DFT results

- AlBNAs in No. 187: r2SCAN+D3(BJ)-ATM (remark: doubtful: it relaxed to a cell whose proportions differ from the given one's by over 8%) electron effective mass m* 0.12 mₑ
- CoCu in No. 156, -1% equibiaxial strain in (0001): PET-OMat-S (machine-learned potential) E_strain 2.759 meV/atom, average in-plane stress (σxx + σyy)/2 (tensile > 0) -4.007 GPa
- ZrWSi₄ in No. 12: WC (remark: doubtful: it includes the strain energy of another functional's geometry) ΔEf -0.42 eV/atom
- MnFeNi₆ in No. 25: revPBE average DOS within approximately ±0.2 eV of the Fermi level 0.962 states/eV per atom, spin polarization near the Fermi level -44.73 %, highest spin moment of any atom 2.994 μ_B